When 1T-SnSe2 in P-3m1 (+1.5% uniaxial strain along [1-100]) is calculated with r2SCAN+rVV10, the energy relative to the unstrained cell is 1.735 meV/atom and the uniaxial stress, positive in tension is 1.447 GPa.

We ran GGA-PBEsol on AlGaYN$_{3}$ in Cm (strained +1.5% in shear between [001] and [100]) and found that its energy relative to the unstrained cell is 0.803 meV/atom and its shear stress is 1.342 GPa.

When Janus SnSSe in P3m1 (-1.2% biaxial strain in the (0001) plane) is calculated with SevenNet-0+D3(BJ) (machine-learned potential), the energy relative to the unstrained cell is 2.377 meV/atom and the mean in-plane stress, positive in tension is -1.386 GPa.

We ran PET-OMAD-S (machine-learned potential) on AlGa$_{5}$In$_{2}$N$_{8}$ in P3m1 (+1.6% biaxial strain in (0001), no Poisson relaxation) and found that its energy relative to the unstrained cell is 7.376 meV/atom and its mean in-plane stress, positive in tension is 5.835 GPa.

We ran PET-OMat-S (machine-learned potential) on Al$_{6}$Ni$_{2}$PtRh$_{3}$ in P4mm (-2.25% biaxial strain in (001), no Poisson relaxation) and found that its energy relative to the unstrained cell is 16.75 meV/atom and its mean in-plane stress, positive in tension is -9.569 GPa.

When NiRbCl$_{3}$ in P6$_{3}$/mmc (uniaxial [0001] strain of +2%, laterally clamped) is calculated with PET-OMat-S+D3(BJ) (machine-learned potential), the energy relative to the unstrained cell is 1.689 meV/atom and the uniaxial stress, positive in tension is 1.111 GPa.

When vacancy-ordered double perovskite SnCs$_{2}$Cl$_{6}$ (under biaxial strain of -1.5% in the (001) plane) is calculated with AM05, the energy relative to the unstrained cell is 0.818 meV/atom and the mean in-plane stress, positive in tension is -0.212 GPa.

We ran LDA on ordered Mg$_{0.5}$Zn$_{0.5}$O in P4/mmm (under biaxial strain of +0.75% in the (001) plane) and found that its energy relative to the unstrained cell is 1.015 meV/atom and its mean in-plane stress, positive in tension is 2.225 GPa.

When a 2D sheet of MoTe$_{2}$ (+1.2% in-plane biaxial strain) is calculated with Stillinger-Weber (force field), the energy relative to the unstrained cell is 3.358 meV/atom and the mean in-plane stress, positive in tension is 1.199 N/m.

We ran PET-OMAD-S+D3(BJ) (machine-learned potential) on TiO$_{2}$ in P3$_{1}$21 (under biaxial strain of +2% in the (0001) plane) and found that its energy relative to the unstrained cell is 0.494 meV/atom and its mean in-plane stress, positive in tension is 0.240 GPa.

We ran PET-MAD-S 1.6 (machine-learned potential) on orthorhombic Cu$_{3}$Ba$_{2}$YO$_{7}$ (+2% [100] uniaxial strain) and found that its energy relative to the unstrained cell is 2.991 meV/atom and its uniaxial stress, positive in tension is 3.537 GPa.

We ran Stillinger-Weber (force field) on ordered CdS$_{0.5}$Te$_{0.5}$ in P3m1 (-0.5% [11$\bar{2}$0] uniaxial strain) and found that its energy relative to the unstrained cell is 0.155 meV/atom and its uniaxial stress, positive in tension is -0.340 GPa.